{"compound": "IrF6 adsorbed on Ir(111) precovered with 5.8 CH3 per nm²", "system": "1.03 nm² cell", "method": "rev-vdW-DF2", "q_Bader(ads) [e]": -1.32, "ΔWF on adsorption [eV]": 1.76, "highest-frequency harmonic mode of the adsorbate [cm^-1]": 622}
{"compound": "adsorbed H atom on O-precovered Rh(111), O precoverage 7.9 × 10¹⁴ cm⁻²", "system": "1.01 nm² surface supercell", "method": "rev-vdW-DF2", "remark": "the search may have missed a lower arrangement of the layer", "q_Bader(ads) [e]": -0.10, "ΔWF on adsorption [eV]": -0.02, "highest-frequency harmonic mode of the adsorbate [cm^-1]": 1161}
{"compound": "(3-aminopropyl)triethoxysilane adsorbed on TiN(111), with a full layer of NH in the places of the next N", "system": "coverage 0.68 per nm², intact", "method": "r2SCAN+rVV10", "remark": "an idealized termination", "total Bader charge summed over the adsorbate atoms, net of nuclear charge [e]": -0.01, "adsorbate-induced work-function shift, Δφ [eV]": -0.18}
{"compound": "CpH adsorbed on Ru(0001), with a quarter layer of O in hcp hollows (2×2)", "system": "0.99 intact molecules per nm²", "method": "r2SCAN+rVV10", "remark": "a bond of the surface opens", "total Bader charge summed over the adsorbate atoms, net of nuclear charge [e]": 0.26, "adsorbate-induced work-function shift, Δφ [eV]": -0.91}
{"compound": "adsorbed NO on Si(111):CH3 with every surface Si site bearing one CH3", "system": "0.87 intact molecules per nm²", "method": "r2SCAN+rVV10", "remark": "the gap nearly closes, so it's sensitive to the cell and method; at best metastable, as a reacted form is lower in r2SCAN+rVV10", "total Bader charge summed over the adsorbate atoms, net of nuclear charge [e]": -0.02, "shift in the local vacuum level above the surface upon adsorption [eV]": 0.03, "absolute Hirshfeld spin moment of the adsorbate [μB]": 0.99}
{"compound": "Al/Co-terminated CoAl(110) with adsorbed CHCHCH", "method": "rev-vdW-DF2", "q_Bader(ads) [e]": -1.70, "change in work function due to adsorption of one adsorbate per 0.91 nm² [eV]": -0.42, "highest-frequency harmonic mode of the adsorbate [cm^-1]": 2976}
{"compound": "CH3C(CH3)NC(CH3)N adsorbed on Al/Ni-terminated NiAl(110)", "method": "rev-vdW-DF2", "q_Bader(ads) [e]": -1.24, "change in work function due to adsorption of one adsorbate per 0.94 nm² [eV]": -1.47, "highest-frequency harmonic mode of the adsorbate [cm^-1]": 3051}
{"compound": "Mo(NtBu)2(NMe2)2 adsorbed on amorphous SiO2 with 4.1 OH per nm²", "system": "coverage 0.34 per nm², intact", "method": "r2SCAN+rVV10", "remark": "one small patch, and a learned potential made the glass; the surface is metastable, as it has a lower form; at best metastable, as a reacted form is lower in r2SCAN+rVV10", "total Bader charge summed over the adsorbate atoms, net of nuclear charge [e]": 0.14, "shift in the local vacuum level above the surface upon adsorption [eV]": -0.42}
{"compound": "TaCl5 adsorbed on a free monolayer of MoS2", "system": "coverage 0.72 per nm², intact", "method": "r2SCAN+rVV10", "total Bader charge summed over the adsorbate atoms, net of nuclear charge [e]": -0.02, "shift in the local vacuum level above the surface upon adsorption [eV]": -0.16}
{"compound": "CH3C(C)NCHC adsorbed on Ni(111)", "method": "rev-vdW-DF2", "q_Bader(ads) [e]": -0.77, "change in work function due to adsorption of one adsorbate per 0.85 nm² [eV]": -0.19, "highest-frequency harmonic mode of the adsorbate [cm^-1]": 3032}
{"compound": "CH2C(CH)C(CH2)CH2* on Al-terminated RuAl(100)", "method": "rev-vdW-DF2", "q_Bader(ads) [e]": -2.34, "change in work function due to adsorption of one adsorbate per 1.07 nm² [eV]": 0.64, "highest-frequency harmonic mode of the adsorbate [cm^-1]": 3084}
{"compound": "atomic H adsorbed on chlorinated rutile TiO2(110), with 2.6 terminal Cl and 2.6 bridging Cl per nm²", "system": "adsorbate surface density 0.87 × 10¹⁸ m⁻²", "method": "r2SCAN+rVV10", "remark": "a self-trapped state could be lower; the gap nearly closes, so it's sensitive to the cell and method", "total Bader charge summed over the adsorbate atoms, net of nuclear charge [e]": 0.63, "shift in the local vacuum level above the surface upon adsorption [eV]": -0.35, "absolute Hirshfeld spin moment of the adsorbate [μB]": 0.00}
{"compound": "RuCpEt(CO)2 adsorbed on 4H-SiC(0001), with one OH on each top Si atom", "system": "1.02 intact molecules per nm²", "method": "r2SCAN+rVV10", "remark": "an idealized termination", "total Bader charge summed over the adsorbate atoms, net of nuclear charge [e]": 0.01, "shift in the local vacuum level above the surface upon adsorption [eV]": 0.06}
{"compound": "SiMe3(NHSiMe3) adsorbed on fluorinated α-Al2O3(0001), with 15.3 bridging F per nm²", "system": "0.73 intact molecules per nm²", "method": "r2SCAN+rVV10", "total Bader charge summed over the adsorbate atoms, net of nuclear charge [e]": 0.03, "shift in the local vacuum level above the surface upon adsorption [eV]": 0.05}
{"compound": "OH adsorbed on the Si-terminated (111) face of CoSi2 after preadsorption of 5.4 SiCl species per nm²", "system": "1.12 nm² surface supercell", "method": "rev-vdW-DF2", "q_Bader(ads) [e]": -0.81, "ΔWF on adsorption [eV]": 0.01, "highest-frequency harmonic mode of the adsorbate [cm^-1]": 3666}
{"compound": "atomic P adsorbate on the Mo3Si(110) surface with Si termination", "method": "rev-vdW-DF2", "q_Bader(ads) [e]": -0.66, "change in work function due to adsorption of one adsorbate per 1.35 nm² [eV]": 0.14, "highest-frequency harmonic mode of the adsorbate [cm^-1]": 319}
{"compound": "SiMe2Cl2 adsorbed on β-Si3N4(0001) with 6.0 NH2 and 6.0 NH per nm²", "system": "0.67 intact molecules per nm²", "method": "r2SCAN+rVV10", "total Bader charge summed over the adsorbate atoms, net of nuclear charge [e]": -0.01, "shift in the local vacuum level above the surface upon adsorption [eV]": 0.41}
{"compound": "ScCp adsorbed on Sc/Si-terminated ScSi(010) (axes c < a < b)", "method": "rev-vdW-DF2", "remark": "the program warned about an electronic state", "q_Bader(ads) [e]": 0.05, "change in work function due to adsorption of one adsorbate per 1.16 nm² [eV]": 0.10, "highest-frequency harmonic mode of the adsorbate [cm^-1]": 3135}
{"compound": "CH3CH(C)NC(CH3)NCH(CH)CH3/Co(0001)", "method": "rev-vdW-DF2", "q_Bader(ads) [e]": -1.27, "change in work function due to adsorption of one adsorbate per 1.33 nm² [eV]": -1.13, "highest-frequency harmonic mode of the adsorbate [cm^-1]": 3061}
{"compound": "H2O adsorbed on hydroxylated monoclinic ZrO2(-111), with 2.3 terminal OH, 2.3 bridging OH and 2.3 H2O per nm²", "system": "coverage 0.75 per nm², intact", "method": "r2SCAN+rVV10", "total Bader charge summed over the adsorbate atoms, net of nuclear charge [e]": 0.01, "shift in the local vacuum level above the surface upon adsorption [eV]": -0.15}
{"compound": "BHCl adsorbed on Mo(321)", "method": "rev-vdW-DF2", "remark": "some starts fell apart, so it may be short-lived", "q_Bader(ads) [e]": -0.94, "change in work function due to adsorption of one adsorbate per 1.11 nm² [eV]": 0.01, "highest-frequency harmonic mode of the adsorbate [cm^-1]": 1743}
{"compound": "HfI4/θ-TaN(0001), bare Ta termination", "system": "1.12 intact molecules per nm²", "method": "r2SCAN+rVV10", "remark": "partly dissociated, with a bond stretched by over 18%; the surface is metastable, as it has a lower form", "total Bader charge summed over the adsorbate atoms, net of nuclear charge [e]": -1.58, "adsorbate-induced work-function shift, Δφ [eV]": -1.83}
{"compound": "NH2 adsorbed on Si-terminated hexagonal MoSi2(10-11)", "method": "rev-vdW-DF2", "q_Bader(ads) [e]": -0.68, "change in work function due to adsorption of one adsorbate per 1.07 nm² [eV]": -0.50, "highest-frequency harmonic mode of the adsorbate [cm^-1]": 3429}
{"compound": "SiMe3(NMe2) adsorbed on bare monoclinic HfO2(-111)", "system": "0.76 intact molecules per nm²", "method": "r2SCAN+rVV10", "total Bader charge summed over the adsorbate atoms, net of nuclear charge [e]": 0.06, "shift in the local vacuum level above the surface upon adsorption [eV]": -0.87}
{"compound": "adsorbed HfCl4 on a fluorinated wz-ZnO (10-10) surface carrying 11.9 F atoms per nm²", "system": "0.75 intact molecules per nm²", "method": "r2SCAN+rVV10", "remark": "the surface is metastable, as it has a lower form; at best metastable, as a reacted form is lower in r2SCAN+rVV10; a bond of the surface opens", "total Bader charge summed over the adsorbate atoms, net of nuclear charge [e]": 0.08, "shift in the local vacuum level above the surface upon adsorption [eV]": -0.08}
{"compound": "Ni/Si-terminated NiSi(111) with adsorbed Si2", "method": "rev-vdW-DF2", "remark": "an adsorbate's atoms are at most weakly bonded to each other", "q_Bader(ads) [e]": 0.17, "change in work function due to adsorption of one adsorbate per 1.16 nm² [eV]": 0.03, "highest-frequency harmonic mode of the adsorbate [cm^-1]": 286}
{"compound": "AlEt2Cl adsorbed on bare Cu(111)", "system": "1.14 intact molecules per nm²", "method": "r2SCAN+rVV10", "total Bader charge summed over the adsorbate atoms, net of nuclear charge [e]": 0.04, "adsorbate-induced work-function shift, Δφ [eV]": -0.27}
{"compound": "CCHCHCC adsorbed on Mo/N-terminated β-Mo2N(001)", "method": "rev-vdW-DF2", "q_Bader(ads) [e]": -1.85, "change in work function due to adsorption of one adsorbate per 1.08 nm² [eV]": -0.03, "highest-frequency harmonic mode of the adsorbate [cm^-1]": 3026}
{"compound": "CH3N(CH)NH2/W(110)", "method": "rev-vdW-DF2", "q_Bader(ads) [e]": -0.74, "change in work function due to adsorption of one adsorbate per 1.14 nm² [eV]": -1.18, "highest-frequency harmonic mode of the adsorbate [cm^-1]": 3352}
{"compound": "atomic O adsorbate/RhAl(110) (mixed Al/Rh termination)", "method": "rev-vdW-DF2", "q_Bader(ads) [e]": -1.48, "change in work function due to adsorption of one adsorbate per 1.01 nm² [eV]": 0.04, "highest-frequency harmonic mode of the adsorbate [cm^-1]": 520}
{"compound": "octafluorocyclobutane adsorbed on bare Ge(100), with buckled dimers (p(2×2))", "system": "0.78 intact molecules per nm²", "method": "r2SCAN+rVV10", "total Bader charge summed over the adsorbate atoms, net of nuclear charge [e]": -0.08, "shift in the local vacuum level above the surface upon adsorption [eV]": -0.10}
{"compound": "TiCl4 adsorbed on fluorinated hexagonal La2O3(0001), with 15.0 F per nm²", "system": "0.83 intact molecules per nm²", "method": "r2SCAN+rVV10", "remark": "one of several forms of this termination; the surface is metastable, as it has a lower form", "total Bader charge summed over the adsorbate atoms, net of nuclear charge [e]": 0.03, "shift in the local vacuum level above the surface upon adsorption [eV]": 0.22}